HISS gives TiRuIr$_{6}$ [P4/mmm] a volume of 14 Å3/atom.